First-principles data

optB88-vdW//rev-vdW-DF2 run on Al(CH3CH(CH2)CH3)(EtCp) adsorbed on Al/Ru-terminated RuAl(110) (remark: the same calculation in rev-vdW-DF2 missed its lab check; an adsorbate's ring lies on the surface, and has nearly left its metal; some starts fell apart, so it may be short-lived) finished: formation energy w.r.t. Al(s) + CH4(g) + H2(g) = 6.38 eV
HISS run on In on Si's site near the interface of pseudomorphic Si0.75Ge0.25 on Si(001), 2.1 Å into the Si0.75Ge0.25 from interface 1, at a site bonded to 4 Si, Fermi level at the VBM of Si0.75Ge0.25, against tetragonal In and Si (remark: one site in one model; a hybrid's energy for a metal is a doubtful reference; not checked against measurements) finished: formation energy of the -1 charge state = 1.77 eV
HISS run on near-interfacial Si-site C in the SiO2/4H-SiC(1-100) system, 0.3 Å into the amorphous SiO2 from interface 1, at a site bonded to 1 C + 3 O, Fermi level at the VBM of 4H-SiC, against graphite and Si (remark: one site in one model; includes a wider rearrangement of the stack; involves a charge that breaks a bond of the interface's own; not checked against measurements) finished: formation energy of the -2 charge state = 11.98 eV
r2SCAN+rVV10 run on an O vacancy near the interface of amorphous Al2O3 on SnO(001), 6.1 Å into the amorphous Al2O3 from interface 2, at a site bonded to 3 Al, Fermi level at the VBM of SnO, against O2 molecules (remark: one site in one model; a lower structure may be missing; not checked against measurements) finished: formation energy of the +2 charge state = 5.61 eV
optB88-vdW//rev-vdW-DF2 run on CH2CHCH2 adsorbed on Si-terminated NiSi2(111) precovered with 2.6 Si per nm², 1.15 nm² cell (remark: the same calculation in rev-vdW-DF2 missed its lab check on clean surfaces) finished: ΔEf [CH4(g)/H2(g) reference] = 2.31 eV, adsorption energy penalty vs. the clean surface (positive = weaker binding) = 0.18 eV
r2SCAN+rVV10//rev-vdW-DF2 run on CH2CH2OH on the Ru(0001) surface at a 2,3-dimethyl-1,3-butadiene precoverage of 1.3 molecules nm⁻², 1.59 nm² cell, dmbd: 2,3-dimethylbutadiene (remark: the same calculation in rev-vdW-DF2 missed its lab check on clean surfaces) finished: E_form (ref. CH4(g), H2O(g), H2(g)) = 1.45 eV
rev-vdW-DF2 run on atomic O adsorbed on Al/Co-terminated CoAl(110) precovered with 13.2 O per nm², A = 0.91 nm² (remark: this method missed its lab check on clean surfaces; the surface itself rearranges; the layer rearranges into a higher form than its reference, and a lower one may exist; an adsorbed state may be short-lived; may include a further rebuilding of the surface) finished: ΔEf [H2O(g)/H2(g) reference] = 0.29 eV, adsorption energy penalty vs. the clean surface (positive = weaker binding) = 1.06 eV
DD-PBE0 run on O vacancy in amorphous In–Sc–O with a cation ratio In:Sc of 5:1, averaged over sites, EF = CBM, ½O2 reference (remark: a learned potential made the glass; not checked against measurements) finished: energy required to form the defect in charge state +2 = 3.30 eV
r2SCAN+rVV10//rev-vdW-DF2 run on CCCO adsorbed on Rh(100) (remark: the same calculation in rev-vdW-DF2 missed its lab check) finished: E_form (ref. CH4(g), H2O(g), H2(g)) = 4.53 eV
r2SCAN+rVV10//rev-vdW-DF2 run on SiH3SiH2 adsorbed on Ru/Si-terminated CsCl-type RuSi(110) precovered with 7.2 Cl per nm², 0.97 nm² cell (remark: the same calculation in rev-vdW-DF2 missed its lab check on clean surfaces; the surface itself rearranges; an adsorbate has partly split) finished: ΔEf [SiH4(g)/H2(g) reference] = -1.24 eV
DFT-HSE06 run on interstitial O near the interface of SiO2 on the polar faces of Al0.25Ga0.75N, 5.7 Å into the amorphous SiO2 from interface 2, the N face, (000-1), of Al0.25Ga0.75N against SiO2, bonded to 1 O + 1 Si at charge +1, bonded to 1 Ga + 1 Si at charge -2, Fermi level at the VBM of Al0.25Ga0.75N, against O2 molecules (remark: one site in one model; includes a wider rearrangement of the stack; the defect moves or rebonds away from this site; not converged with the cell's size; its depth differs with its charge; not checked against measurements) finished: formation energy of the -2 charge state = 6.21 eV
DFT-r2SCAN run on Ga-on-As substitution close to the Al2O3/In0.5Ga0.5As(001) interface, In0.5Ga0.5As cation-terminated, 8.0 Å into the In0.5Ga0.5As from interface 1, the upper cation-terminated (001) face of In0.5Ga0.5As against Al2O3, at a site bonded to 2 Ga + 2 In, Fermi level at the VBM of In0.5Ga0.5As, against α-Ga and grey As (remark: one site in one model; not checked against measurements) finished: formation energy of the +1 charge state = 2.35 eV, formation energy of the 0 charge state = 2.14 eV, formation energy of the -1 charge state = 2.36 eV, formation energy of the -2 charge state = 2.95 eV
optB88-vdW//rev-vdW-DF2 run on NH2 adsorbed on Mo(321) precovered with 2.4 (Cp) per nm², 1.67 nm² cell (remark: the same calculation in rev-vdW-DF2 missed its lab check on clean surfaces; the layer rearranges into a lower form than its reference) finished: ΔEf [NH3(g)/H2(g) reference] = -1.44 eV
RPBE//rev-vdW-DF2 run on Al(CH3)Cl adsorbed on Al/Cu-terminated η2-CuAl(001) (axes b < c < a) (remark: the same calculation in rev-vdW-DF2 missed its lab check) finished: E_form using solid Al and CH4, HCl and H2 gases as references = -0.97 eV
optB88-vdW//rev-vdW-DF2 run on CHCHNH2 adsorbed on Ni/Si-terminated NiSi(010) (axes b < a < c) (remark: the same calculation in rev-vdW-DF2 missed its lab check) finished: E_form (ref. CH4(g), NH3(g), H2(g)) = 1.47 eV
DFT-r2SCAN run on In_Si near the a-SiO2/a-InGaZnO4 interface, 0.9 Å into the amorphous SiO2 from interface 2, at a site bonded to 4 O, Fermi level at the VBM of amorphous InGaZnO4, against tetragonal In and Si (remark: one site in one model; includes a wider rearrangement of the stack; not converged with the cell's size; not checked against measurements) finished: formation energy of the +1 charge state = 6.54 eV
HSE06+D3(BJ) run on near-interfacial O_i defect in the a-Al2O3/single-layer MoS2 heterostructure, 2.1 Å into the amorphous Al2O3 from interface 1, bonded to 1 Al + 1 O at charge +2, bonded to 2 Al + 1 H at charge -2, Fermi level at the VBM of monolayer MoS2, against O2 molecules (remark: one site in one model; the defect moves or rebonds away from this site; not checked against measurements) finished: formation energy of the -1 charge state = 2.86 eV, formation energy of the -2 charge state = 3.42 eV
RPBE//rev-vdW-DF2 run on CH2CH2I adsorbed on the Ir(111) surface with 1.9 preadsorbed EtCp ligands per nm², A = 1.61 nm² (remark: the same calculation in rev-vdW-DF2 missed its lab check on clean surfaces) finished: E_form (ref. CH4(g), HI(g), H2(g)) = 2.08 eV
r2SCAN+rVV10//rev-vdW-DF2 run on Hf(MeCp)(CH3) adsorbed on Si-terminated HfSi(210) (axes b < c < a) (remark: the same calculation in rev-vdW-DF2 missed its lab check) finished: formation energy w.r.t. Hf(s) + CH4(g) + H2(g) = 4.94 eV
optB86b-vdW on r2SCAN geometries run on ScAl (No. 221), V_Al× defect, chemical-potential range limited by precipitation of the pure elements or by vacancies forming spontaneously, without other compounds as competing phases (remark: not checked against measurements) finished: formation energy under Sc-rich conditions = 0.49 eV, formation energy under Al-rich conditions = 1.44 eV
HISS run on O interstitial in amorphous In-Ga-Zn-O (In:Ga:Zn = 10:1:1), where, in charge state 0, a peroxide bond joins an O with 2.17 and 2.21 Å bonds to In and an O with 2.16 and 2.24 Å bonds to In, EF at the conduction band bottom, referenced to half the energy of O2 (remark: a learned potential made the glass; not checked against measurements, and a related check on crystals missed; a single hole may be bound too weakly; one site in one model) finished: energy required to form the defect in charge state -1 = 0.32 eV
HISS run on an O vacancy near the interface of HfO2 on In-terminated InP(001), 1.2 Å into the amorphous HfO2 from interface 1, the upper cation-terminated (001) face of InP against HfO2, at a site bonded to 2 Hf + 1 In, Fermi level at the VBM of InP, against O2 molecules (remark: one site in one model; not checked against measurements) finished: formation energy of the +1 charge state = 3.52 eV, formation energy of the 0 charge state = 4.80 eV
DFT-HSE06 run on O_i in the interfacial region of Al2O3 on Ge(001), 1.5 Å into the Ge from interface 2, the lower (001) face of Ge against Al2O3, bonded to 2 Ge at charge 0, bonded to 1 Al + 2 Ge at charge -2, Fermi level at the VBM of Ge, against O2 molecules (remark: one site in one model; not converged with the cell's size; not checked against measurements) finished: formation energy of the 0 charge state = -2.29 eV, formation energy of the -1 charge state = -1.05 eV
DFT-r2SCAN run on interstitial H near the interface of SiO2 on GaN(1-100), 0.1 Å into the amorphous SiO2 from interface 1, bonded to 1 N at charge +1, bonded to 1 N at charge -1, Fermi level at the VBM of GaN, against H2 molecules (remark: one site in one model; its depth differs with its charge; not checked against measurements) finished: formation energy of the +1 charge state = -1.31 eV
HISS run on near-interface O vacancy in Si2N2O/Si(001), d = 1.9 Å into a-Si2N2O from interface 1, 2 Si nearest neighbors, EF − EV(Si) = 0, O2-molecule chemical potential (remark: one site in one model; not checked against measurements) finished: formation energy of the +2 charge state = 6.71 eV, formation energy of the +1 charge state = 7.37 eV, formation energy of the 0 charge state = 5.46 eV
r2SCAN+rVV10//rev-vdW-DF2 run on SiH3SiHSiH3 on the Ni-terminated (100) surface of δ-Ni2Si (axes b < a < c) bearing 13.4 Si atoms per nm², A = 1.05 nm² (remark: the same calculation in rev-vdW-DF2 missed its lab check on clean surfaces; the surface itself rearranges) finished: ΔEf [SiH4(g)/H2(g) reference] = -1.41 eV
DFT-HSE06 run on As-site Ga near the Al2O3/GaAs(001) interface with arsenic-terminated GaAs, 9.4 Å into the GaAs from interface 2, the lower As-terminated (001) face of GaAs against Al2O3, at a site bonded to 4 Ga, Fermi level at the VBM of GaAs, against α-Ga and grey As (remark: one site in one model; not converged with the cell's size; a hybrid's energy for a metal is a doubtful reference; not checked against measurements) finished: formation energy of the +2 charge state = 2.79 eV, formation energy of the +1 charge state = 2.55 eV, formation energy of the 0 charge state = 2.53 eV, formation energy of the -1 charge state = 2.93 eV
rev-vdW-DF2 run on dmap adsorbed on Al/Ni-terminated NiAl(110) precovered with 5.3 Al(CH3) per nm², 0.94 nm² cell, dmap: 1-dimethylamino-2-propoxide (remark: this method missed its lab check on clean surfaces; an adsorbed state may be short-lived) finished: E_form using CH4, H2O, NH3 and H2 gases as references = 3.99 eV, adsorption energy penalty vs. the clean surface (positive = weaker binding) = 1.03 eV
r2SCAN+rVV10//rev-vdW-DF2 run on CH3CH(CH3)NC(CH2)NCH(CH3)CH3 adsorbed on the Co/Si-terminated CoSi2(110) surface (remark: the same calculation in rev-vdW-DF2 missed its lab check) finished: E_form (ref. CH4(g), NH3(g), H2(g)) = 6.37 eV
DFT-HSE06 run on Ge vacancy near the interface of HfO2/SiO2 on Si0.5Ge0.5(001) pseudomorphically strained to Si, 1.7 Å into the Si0.5Ge0.5 from interface 1, the upper (001) face of Si0.5Ge0.5 against SiO2, at a site bonded to 4 Si, Fermi level at the VBM of Si0.5Ge0.5, against Ge (remark: one site in one model; the defect moves or rebonds away from this site; not converged with the cell's size; not checked against measurements) finished: formation energy of the +1 charge state = 3.56 eV
HISS run on O vacancy in amorphous In–Nb–O with a cation ratio In:Nb of 5:1, averaged over sites, EF = CBM, ½O2 reference (remark: a learned potential made the glass; not checked against measurements; single trapped electrons weren't searched, and may be lower in hybrids) finished: energy required to form the defect in charge state +2 = 4.02 eV
DFT-HSE06 run on As vacancy near the pseudomorphic In0.5Al0.5As/In0.5Ga0.5As(001) interface, 0.7 Å into the In0.5Ga0.5As from interface 1, at a site bonded to 1 Al + 1 Ga + 2 In, Fermi level at the VBM of In0.5Ga0.5As, against grey As (remark: one site in one model; not checked against measurements) finished: formation energy of the +3 charge state = 2.95 eV, formation energy of the +2 charge state = 2.93 eV, formation energy of the +1 charge state = 2.35 eV, formation energy of the 0 charge state = 3.12 eV, formation energy of the -1 charge state = 3.83 eV, formation energy of the -2 charge state = 5.01 eV